Calculated properties

aqueous conversion of [TaO(C5H7O2)2(OH)] (distorted octahedral, singlet, ligand bound by 4 carbonyl O) to [Ta(C5H7O2)2(OH)3] (capped octahedral, singlet, ligand bound by 4 carbonyl O), balanced by liquid water; ligand, in any protonation state: acetylacetonate
functional: r2SCAN-D4/SMD//B3LYP-D4 with no outer waters
remark: not checked against measurements
standard Gibbs energy change at 25 °C: 18.0 kJ/mol

the aqueous conversion of [Co(C2H8N2)3]²⁺ (octahedral, quartet, ligand bound by 6 amine N) to [Co(C2H8N2)3(H2O)]²⁺ (octahedral, quartet, ligand bound by 5 amine N), balanced by liquid water; ligand, in any protonation state: ethylenediamine
functional: r2SCAN-D4/SMD//B3LYP-D4 with no outer waters
remark: not checked against measurements
standard Gibbs energy change at 25 °C: 26.9 kJ/mol

aqueous conversion of [Ce(C2H4NO2)3(H2O)3] (tricapped trigonal prismatic, doublet, ligand bound by 3 amine N and 3 carboxyl O) to [Ce(C2H4NO2)3(H2O)2] (dodecahedral, doublet, ligand bound by 3 amine N and 3 carboxyl O), balanced by liquid water; ligand, in any protonation state: glycinate
functional: PBE0-D3(BJ)/SMD//B3LYP-D4 with no outer waters
remark: not checked against measurements
standard Gibbs energy change at 25 °C: -8.5 kJ/mol

aqueous conversion of [Cr(C6H4O2)(OH)(H2O)3] (octahedral, quartet, ligand bound by 2 phenolic O) to [Cr(C6H5O2)(OH)2(H2O)3] (octahedral, quartet, ligand bound by 1 phenolic O, protonated at phenolic O), balanced by liquid water; ligand, in any protonation state: catecholate
functional: LC-ωPBE-D3(BJ)/SMD//B3LYP-D4 with no outer waters
remark: not checked against measurements
standard Gibbs energy change at 25 °C: 29.8 kJ/mol

aqueous conversion of [Co(C2O4)(OH)(H2O)3] (octahedral, singlet, ligand bound by 2 carboxyl O) to [Co(C2O4)(OH)(H2O)3] (octahedral, quintet, ligand bound by 2 carboxyl O), ligand, in any protonation state: oxalate
functional: LC-ωPBE-D3(BJ)/SMD//B3LYP-D4 with no outer waters
remark: not checked against measurements
standard Gibbs energy change at 25 °C: 28.1 kJ/mol

aqueous conversion of [Hf(C2O4)3(H2O)2]²⁻ (square antiprismatic, singlet, ligand bound by 6 carboxyl O) to [Hf(C2O4)3(H2O)]²⁻ (capped octahedral, singlet, ligand bound by 6 carboxyl O), balanced by liquid water; ligand, in any protonation state: oxalate
functional: PBE0-D3(BJ)/SMD//B3LYP-D4 with no outer waters
remark: not checked against measurements
standard Gibbs energy change at 25 °C: 2.9 kJ/mol

aqueous conversion of [Mo(C2H4NO2)(OH)3(H2O)] (distorted octahedral, triplet, ligand bound by 1 amine N and 1 carboxyl O) to [MoO(C2H4NO2)(OH)(H2O)2] (octahedral, singlet, ligand bound by 1 amine N and 1 carboxyl O), balanced by liquid water; ligand, in any protonation state: glycinate
functional: r2SCAN-D4/SMD//B3LYP-D4 with no outer waters
remark: not checked against measurements
standard Gibbs energy change at 25 °C: 40.8 kJ/mol

aqueous conversion of [Mn(HNO3)(OH)(H2O)4]²⁺ (octahedral, quintet, ligand bound by 1 O, protonated at O) to [Mn(NO3)(H2O)5]²⁺ (octahedral, quintet, ligand bound by 1 O), balanced by liquid water; ligand, in any protonation state: nitrate
functional: ωB97M-V/SMD//B3LYP-D4 with no outer waters
remark: not checked against measurements
standard Gibbs energy change at 25 °C: -11.0 kJ/mol

the aqueous conversion of [Zr(C2H3O3)(OH)(H2O)5]²⁺ (dodecahedral, singlet, ligand bound by 1 alcohol OH and 1 carboxyl O, protonated at coordinated alcohol O) to [Zr(C2H3O3)(OH)(H2O)4]²⁺ (pentagonal bipyramidal, singlet, ligand bound by 1 alcohol OH and 1 carboxyl O, protonated at coordinated alcohol O), balanced by liquid water; ligand, in any protonation state: glycolate
functional: r2SCAN-D4/SMD//B3LYP-D4 with no outer waters
remark: not checked against measurements
standard Gibbs energy change at 25 °C: -4.9 kJ/mol

aqueous conversion of [Ti(C6H13NO3)(OH)2] (distorted octahedral, singlet, ligand bound by 2 alcohol O, 1 alcohol OH and 1 amine N, protonated at coordinated alcohol O) to [Ti(C6H12NO3)(OH)] (trigonal bipyramidal, singlet, ligand bound by 3 alcohol O and 1 amine N), balanced by liquid water; ligand, in any protonation state: triethanolamine
functional: ωB97M-V/SMD//B3LYP-D4 with no outer waters
remark: not checked against measurements
standard Gibbs energy change at 25 °C: -15.5 kJ/mol

aqueous conversion of [Ge(C6H4O2)2(OH)(H2O)]⁻ (octahedral, singlet, ligand bound by 4 phenolic O) to [Ge(C6H4O2)2(OH)]⁻ (trigonal bipyramidal, singlet, ligand bound by 4 phenolic O), balanced by liquid water; ligand, in any protonation state: catecholate
functional: PBE0-D3(BJ)/SMD//B3LYP-D4 with no outer waters
remark: not checked against measurements
standard Gibbs energy change at 25 °C: -25.6 kJ/mol

the aqueous conversion of [Cd(C3H2O4)2(H2O)3]²⁻ (octahedral, singlet, ligand bound by 3 carboxyl O) to [Cd(C3H2O4)2(H2O)2]²⁻ (trigonal bipyramidal, singlet, ligand bound by 3 carboxyl O), balanced by liquid water; ligand, in any protonation state: malonate
functional: r2SCAN-D4/SMD//B3LYP-D4 with no outer waters
remark: not checked against measurements
standard Gibbs energy change at 25 °C: 4.1 kJ/mol

aqueous conversion of [Ti(C2H8O7P2)(OH)2(H2O)2]²⁺ (octahedral, singlet, ligand bound by 2 phosphoryl O, protonated at alcohol O and phosphoryl O ×4) to [Ti(C2H7O7P2)(OH)(H2O)3]²⁺ (octahedral, singlet, ligand bound by 2 phosphoryl O, protonated at alcohol O and phosphoryl O ×3), balanced by liquid water; ligand, in any protonation state: 1-hydroxyethane-1,1-diphosphonate
functional: ωB97M-V/SMD//B3LYP-D4 with 12 explicit outer waters and a learned potential's vibrations
remark: not checked against measurements; unsure by about 10 kJ/mol; a species often fell apart among outer waters
standard Gibbs energy change at 25 °C: 16.0 kJ/mol

aqueous conversion of [Ru(CH2N5)(CH3N5)(OH)2(H2O)2] (octahedral, doublet, ligand bound by 2 ring N, protonated at ring N) to [Ru(CH2N5)2(OH)(H2O)3] (octahedral, doublet, ligand bound by 2 ring N), balanced by liquid water; ligand, in any protonation state: 5-aminotetrazolate
functional: LC-ωPBE-D3(BJ)/SMD//B3LYP-D4 with no outer waters
remark: not checked against measurements
standard Gibbs energy change at 25 °C: 6.3 kJ/mol

aqueous conversion of [Mn(C2HO4)(H2O)4]⁺ (octahedral, sextet, ligand bound by 2 carboxyl O, protonated at carboxyl O) to [Mn(C2HO4)(H2O)5]⁺ (octahedral, sextet, ligand bound by 1 carboxyl O, protonated at carboxyl O), balanced by liquid water; ligand, in any protonation state: oxalate
functional: LC-ωPBE-D3(BJ)/SMD//B3LYP-D4 with no outer waters
remark: not checked against measurements
standard Gibbs energy change at 25 °C: 8.1 kJ/mol

aqueous conversion of [Mn(SO4)(H2O)5]⁺ (octahedral, quintet, ligand bound by 1 sulfuryl O) to [Mn(HSO4)(OH)(H2O)4]⁺ (octahedral, quintet, ligand bound by 1 sulfuryl O, protonated at sulfuryl O), balanced by liquid water; ligand, in any protonation state: sulfate
functional: LC-ωPBE-D3(BJ)/SMD//B3LYP-D4 with no outer waters
remark: not checked against measurements
standard Gibbs energy change at 25 °C: 0.9 kJ/mol

aqueous conversion of [La(C3H3O4)(H2O)8]²⁺ (tricapped trigonal prismatic, singlet, ligand bound by 1 carboxyl O, protonated at carboxyl O) to [La(C3H3O4)(H2O)7]²⁺ (capped square antiprismatic, singlet, ligand bound by 2 carboxyl O, protonated at carboxyl O), balanced by liquid water; ligand, in any protonation state: malonate
functional: PBE0-D3(BJ)/SMD//B3LYP-D4 with no outer waters
remark: not checked against measurements
standard Gibbs energy change at 25 °C: -5.8 kJ/mol

the aqueous conversion of [Si(C3H2O4)2(OH)2]²⁻ (octahedral, singlet, ligand bound by 4 carboxyl O) to [Si(C3H2O4)2(OH)2]²⁻ (trigonal bipyramidal, singlet, ligand bound by 3 carboxyl O), ligand, in any protonation state: malonate
functional: LC-ωPBE-D3(BJ)/SMD//B3LYP-D4 with no outer waters
remark: not checked against measurements
standard Gibbs energy change at 25 °C: 12.4 kJ/mol

the aqueous conversion of [Hf(C3H2O4)(OH)(H2O)5]⁺ (square antiprismatic, singlet, ligand bound by 2 carboxyl O) to [Hf(C3H2O4)(OH)(H2O)4]⁺ (pentagonal bipyramidal, singlet, ligand bound by 2 carboxyl O), balanced by liquid water; ligand, in any protonation state: malonate
functional: ωB97M-V/SMD//B3LYP-D4 with no outer waters
remark: not checked against measurements
standard Gibbs energy change at 25 °C: -14.9 kJ/mol

aqueous conversion of [Ba(C2O4)(OH)(H2O)6]⁻ (dodecahedral, singlet, ligand bound by 1 carboxyl O) to [Ba(C2O4)(OH)(H2O)4]⁻ (pentagonal bipyramidal, singlet, ligand bound by 2 carboxyl O), balanced by liquid water; ligand, in any protonation state: oxalate
functional: ωB97M-V/SMD//B3LYP-D4 with 12 explicit outer waters and a learned potential's vibrations
remark: not checked against measurements; unsure by about 10 kJ/mol
standard Gibbs energy change at 25 °C: 8.0 kJ/mol

aqueous conversion of [Zn(C5H7NO4)(H2O)3] (trigonal bipyramidal, singlet, ligand bound by 1 amine N and 1 carboxyl O) to [Zn(C5H7NO4)(H2O)] (tetrahedral, singlet, ligand bound by 1 amine N and 2 carboxyl O), balanced by liquid water; ligand, in any protonation state: L-glutamate
functional: PBE0-D3(BJ)/SMD//B3LYP-D4 with no outer waters
remark: not checked against measurements
standard Gibbs energy change at 25 °C: -3.9 kJ/mol

aqueous conversion of [TiO(C2H6O2)(H2O)3]²⁺ (distorted octahedral, singlet, ligand bound by 2 alcohol OH, protonated at coordinated alcohol O ×2) to [Ti(C2H5O2)(OH)(H2O)4]²⁺ (octahedral, singlet, ligand bound by 1 alcohol O, protonated at alcohol O), balanced by liquid water; ligand, in any protonation state: ethylene glycol
functional: PBE0-D3(BJ)/SMD//B3LYP-D4 with no outer waters
remark: not checked against measurements
standard Gibbs energy change at 25 °C: -0.4 kJ/mol

the aqueous conversion of [Cu(H2PO2)(H2O)2] (distorted T-shaped, singlet, ligand bound by 1 O) to [Cu(H2PO2)(H2O)] (linear, singlet, ligand bound by 1 O), balanced by liquid water; ligand, in any protonation state: hypophosphite
functional: r2SCAN-D4/SMD//B3LYP-D4 with no outer waters
remark: not checked against measurements
standard Gibbs energy change at 25 °C: 2.8 kJ/mol

aqueous conversion of [Ce(C6H4O2)2(OH)(H2O)]²⁻ (roughly trigonal prismatic, doublet, ligand bound by 4 phenolic O) to [Ce(C6H4O2)2(OH)(H2O)2]²⁻ (octahedral, doublet, ligand bound by 3 phenolic O), balanced by liquid water; ligand, in any protonation state: catecholate
functional: ωB97M-V/SMD//B3LYP-D4 with no outer waters
remark: not checked against measurements
standard Gibbs energy change at 25 °C: 15.6 kJ/mol

aqueous conversion of [Mn(H2PO4)(OH)(H2O)4]⁺ (octahedral, quintet, ligand bound by 1 phosphoryl O, protonated at phosphoryl O ×2) to [Mn(HPO4)(H2O)4]⁺ (octahedral, quintet, ligand bound by 2 phosphoryl O, protonated at phosphoryl O), balanced by liquid water; ligand, in any protonation state: phosphate
functional: ωB97M-V/SMD//B3LYP-D4 with no outer waters
remark: not checked against measurements
standard Gibbs energy change at 25 °C: 7.7 kJ/mol

aqueous conversion of [WO2(C7H4O3)(OH)(H2O)]⁻ (distorted octahedral, singlet, ligand bound by 1 carboxyl O and 1 phenolic O) to [WO2(C7H4O3)(OH)]⁻ (trigonal bipyramidal, singlet, ligand bound by 1 carboxyl O and 1 phenolic O), balanced by liquid water; ligand, in any protonation state: salicylate
functional: r2SCAN-D4/SMD//B3LYP-D4 with no outer waters
remark: not checked against measurements
standard Gibbs energy change at 25 °C: 3.6 kJ/mol

the aqueous conversion of [Zn(H2PO4)3(H2O)3]⁻ (octahedral, singlet, ligand bound by 2 phosphoryl O and 1 phosphoryl OH, protonated at coordinated phosphoryl O and phosphoryl O ×5) to [Zn(H2PO4)3(H2O)2]⁻ (trigonal bipyramidal, singlet, ligand bound by 3 phosphoryl O, protonated at phosphoryl O ×6), balanced by liquid water; ligand, in any protonation state: phosphate
functional: PBE0-D3(BJ)/SMD//B3LYP-D4 with no outer waters
remark: not checked against measurements
standard Gibbs energy change at 25 °C: 1.5 kJ/mol

aqueous conversion of [Cd(C2H3O2)2(H2O)3] (distorted octahedral, singlet, ligand bound by 3 carboxyl O) to [Cd(C2H3O2)2(H2O)4] (octahedral, singlet, ligand bound by 2 carboxyl O), balanced by liquid water; ligand, in any protonation state: acetate
functional: ωB97M-V/SMD//B3LYP-D4 with no outer waters
remark: not checked against measurements
standard Gibbs energy change at 25 °C: 9.0 kJ/mol

aqueous conversion of [Ti(C6H4O2)2(OH)2]²⁻ (distorted octahedral, singlet, ligand bound by 4 phenolic O) to [TiO(C6H4O2)2]²⁻ (square pyramidal, singlet, ligand bound by 4 phenolic O), balanced by liquid water; ligand, in any protonation state: catecholate
functional: LC-ωPBE-D3(BJ)/SMD//B3LYP-D4 with no outer waters
remark: not checked against measurements
standard Gibbs energy change at 25 °C: 1.0 kJ/mol

aqueous conversion of [WO2(H2SiO4)(H3SiO4)(OH)(H2O)]²⁻ (distorted octahedral, singlet, ligand bound by 2 O, protonated at O ×5) to [WO3(H3SiO4)2]²⁻ (trigonal bipyramidal, singlet, ligand bound by 2 O, protonated at O ×6), balanced by liquid water; ligand, in any protonation state: silicate
functional: ωB97M-V/SMD//B3LYP-D4 with no outer waters
remark: not checked against measurements
standard Gibbs energy change at 25 °C: -5.5 kJ/mol

aqueous conversion of [Sc(C4H3O6)(H2O)4] (capped octahedral, singlet, ligand bound by 1 alcohol O and 2 carboxyl O, protonated at alcohol O) to [Sc(C4H3O6)(H2O)4] (capped trigonal prismatic, singlet, ligand bound by 1 alcohol O and 2 carboxyl O, protonated at alcohol O), ligand, in any protonation state: L-tartrate
functional: ωB97M-V/SMD//B3LYP-D4 with 12 explicit outer waters and a learned potential's vibrations
remark: not checked against measurements; unsure by about 10 kJ/mol
standard Gibbs energy change at 25 °C: 6.0 kJ/mol

the aqueous conversion of [Hg(C3H2O4)(OH)(H2O)]⁻ (T-shaped, singlet, ligand bound by 1 carboxyl O) to [Hg(C3H2O4)(OH)]⁻ (T-shaped, singlet, ligand bound by 2 carboxyl O), balanced by liquid water; ligand, in any protonation state: malonate
functional: r2SCAN-D4/SMD//B3LYP-D4 with no outer waters
remark: not checked against measurements
standard Gibbs energy change at 25 °C: 6.4 kJ/mol